First-principles data

We ran SevenNet-l3i5 (machine-learned potential) on BaSrZr2O6 (Pmm2, no. 25) and found that its mean atomic volume is 15.1 Å^3/atom.

We ran r2SCAN meta-GGA on L12 Cu3Ag (Pm-3m, no. 221) (+2% (001) biaxial strain, out-of-plane dimension fixed) and found that its DOS within ~0.2 eV of EF is 0.275 states/eV per atom, its elastic strain energy is 8.607 meV/atom and its average of the two in-plane principal stresses (tension taken as positive) is 5.395 GPa.

When L10 PdZn is calculated with RPBE, the elastic stiffness constant C13 is 113.3 GPa, the elastic stiffness constant C33 is 147.9 GPa, the elastic stiffness constant C44 is 70.22 GPa, the νH is 0.335, the polycrystalline P-wave velocity is 4.450 km/s and the vt (polycrystal) is 2.215 km/s.

When an atomically thin sheet of Re2Se3S is calculated with MACE-MPA-0 (machine-learned potential), the heat of formation is -0.31 eV per atom.